PET-OMat-S (machine-learned potential) predicts that GaB4N4P in No. 160 has a formation energy of -0.49 eV per atom.